Computed values

crystal & functional & remark & result \\
\hline
Immm CsO(011)/Pm-3m SrTiO3(110) heterostructure & r2SCAN+rVV10 with HSE06 band edges & - & valence band step from SrTiO3 to CsO 2.51 eV; conduction band step from SrTiO3 to CsO 2.41 eV \\
P63mc MoN(11-20) on P21/c MoO2(10-1) & r2SCAN+rVV10 & - & W_sep 2.74 J/m²; shortest nearest-neighbor distance across the interface 1.89 Å; work function difference (MoN minus MoO2) -0.774 eV \\
P6_3/mmc Ru(10-10)/P4/mmm Sr2Nb5O9(001) interface & r2SCAN+rVV10 & - & W_sep 2.66 J/m²; shortest nearest-neighbor distance across the interface 2.21 Å; work function difference (Ru minus Sr2Nb5O9) 1.87 eV \\
P-3m1 SrZn2P2(0001)/Fm-3m HfO2(111) interface & r2SCAN+rVV10 & - & W_sep 0.551 J/m²; shortest nearest-neighbor distance across the interface 2.03 Å; interface dipole barrier 0.841 eV \\
Fm-3m TiN(100)/I4_1/a ZrGeO4(001) interface & r2SCAN+rVV10 & - & shortest nearest-neighbor distance across the interface 1.94 Å; interface dipole barrier -0.913 eV \\
P4_2/nmc HfO2(001)/Fd-3m Ge(100) interface & r2SCAN+rVV10 & - & W_sep 0.821 J/m²; shortest nearest-neighbor distance across the interface 1.94 Å; interface dipole barrier -0.139 eV \\
R-3m KPrTe2(10-14)/Fd-3m Si(110) heterostructure & r2SCAN+rVV10 with HSE06 band edges & 4f levels left out & valence band step from Si to KPrTe2 -0.0851 eV; conduction band step from Si to KPrTe2 0.400 eV \\
P-4m2 Ga2AsP(001) [zincblende (100)]/P6_3/mmc MoSe2(0001) heterostructure & r2SCAN+rVV10 with HSE06 band edges & - & valence band step from MoSe2 to Ga2AsP 0.641 eV; conduction band step from MoSe2 to Ga2AsP 0.999 eV \\
a-Al2O3/Ti3La interface & r²SCAN & a learned potential made the glass & work function Φ of the detached electrode 2.72 eV; unrelaxed interfacial separation energy per unit area 3.09 J/m² \\
Fm-3m Ni(100)/R3c LiNbO3(11-20) interface & r2SCAN+rVV10 & - & shortest nearest-neighbor distance across the interface 1.89 Å \\
Pb3Ir on amorphous HfO2 & r²SCAN & a learned potential made the glass & work function Φ of the detached electrode 3.84 eV; unrelaxed interfacial separation energy per unit area 0.272 J/m² \\
Cmcm SrSn(010)/I4/mcm Ta5Si3(110) interface & r2SCAN+rVV10 & - & W_sep 1.81 J/m²; shortest nearest-neighbor distance across the interface 2.78 Å; work function difference (SrSn minus Ta5Si3) -2.04 eV \\